Task: estimate the r²SCAN+U result for Tl4CaMn3F12 (Im-3m).
Answer: magnetization M 0.00 μB/atom

Task: estimate the DFT-r2SCAN result for CaRu(PO4)2 (C2/m).
Answer: magnetization M 0.00 μB/atom